Calculated properties

orthorhombic Ba3SiO (Imma, No. 74) | r²SCAN | softest optical mode frequency at q = 0 (negative if unstable) 12.52 1/cm
TiMo2TaSi4 (Pmm2) | PET-OMAD-S (machine-learned potential) | softest optical mode frequency at q = 0 (negative if unstable) 88.05 1/cm
cubic Rb2AgRhF6 (Fm-3m, No. 225) | GGA-PBEsol | softest optical mode frequency at q = 0 (negative if unstable) -28.74 1/cm | birefringence n∥ − n⊥ relative to the optic axis 0.000
tetragonal Mg2BC2 (I4/mmm, No. 139) | PET-OMat-S (machine-learned potential) | softest optical mode frequency at q = 0 (negative if unstable) 211.7 1/cm
hexagonal Hf2GeN (P63/mmc, No. 194), +2.4% biaxial strain in the (0001) plane | GGA-PBEsol | softest optical mode frequency at q = 0 (negative if unstable) 65.58 1/cm
cubic GaNbF6 (Fm-3m, No. 225) | GGA-PBEsol | softest optical mode frequency at q = 0 (negative if unstable) -32.47 1/cm | average ε∞ 2.235 | n_avg (long-wavelength limit, mean over directions) 1.495 | birefringence n∥ − n⊥ relative to the optic axis 0.000
MgSnO3 (P21/m), -0.8% uniaxial strain along [010] | BEEF-vdW | softest optical mode frequency at q = 0 (negative if unstable) 88.49 1/cm
trigonal CoPd2In2 (P3m1, No. 156) | r²SCAN (remark: doubtful) | softest optical mode frequency at q = 0 (negative if unstable) 88.08 1/cm
wolframite InTaO4 (P2/c), -1% biaxial strain in the (001) plane | HSE12s | softest optical mode frequency at q = 0 (negative if unstable) 115.5 1/cm
tetragonal Ti2RuZn (P4/mmm, No. 123), +1% uniaxial strain along [001] | r²SCAN | softest optical mode frequency at q = 0 (negative if unstable) 154.7 1/cm
trigonal KMgTeI (P3m1, No. 156) | GGA-PBEsol | softest optical mode frequency at q = 0 (negative if unstable) 39.38 1/cm | average ε∞ 4.208 | directionally averaged lattice thermal conductivity κL at 300 K 0.987 W m-1 K-1 | in-plane (⊥ c) lattice thermal conductivity at 300 K 1.068 W m-1 K-1 | κL along the c axis at 300 K 0.823 W m-1 K-1 | isotopically pure lattice thermal conductivity κ_pure at 300 K, averaged over x, y and z 0.996 W m-1 K-1
tetragonal IrCuAl3 (I4mm, No. 107) | HSE06 | softest optical mode frequency at q = 0 (negative if unstable) 88.89 1/cm
tetragonal Ta2VC3 (P4/nmm, No. 129) | GGA-PBEsol | softest optical mode frequency at q = 0 (negative if unstable) 83.16 1/cm
monoclinic Pb6S3SeTe2 (C2/m, No. 12) | PET-OMat-S (machine-learned potential) | softest optical mode frequency at q = 0 (negative if unstable) -26.58 1/cm
InAl2N3 (P3m1), +2% uniaxial strain along [0001] | GGA-PBEsol | softest optical mode frequency at q = 0 (negative if unstable) 106.7 1/cm | directionally averaged lattice thermal conductivity κL at 300 K 74.03 W m-1 K-1 | in-plane (⊥ c) lattice thermal conductivity at 300 K 91.62 W m-1 K-1 | κL along the c axis at 300 K 38.84 W m-1 K-1 | isotopically pure lattice thermal conductivity κ_pure at 300 K, averaged over x, y and z 74.44 W m-1 K-1
rhombohedral Sc2As2STe5 (R3m, No. 160) | r²SCAN+rVV10 | softest optical mode frequency at q = 0 (negative if unstable) 21.27 1/cm